[DFT-PBEsol] TiNbGe2 [Cmmm], -1.5% biaxial strain in the (001) plane, other dimensions held: DOS near EF (about ±0.2 eV) = 0.511 states/eV per atom, avg. Fermi velocity vF = 4.318 10⁵ m/s, total energy per atom referenced to zero strain = 6.972 meV atom⁻¹, average of the two in-plane principal stresses (tension taken as positive) = -4.838 GPa
[LDA+U] Sr2RhO4 [I4/mmm]: DOS near EF (about ±0.2 eV) = 0.627 states/eV per atom, near-EF spin polarization = -6.97 %, max. atomic spin moment ms = 0.219 μB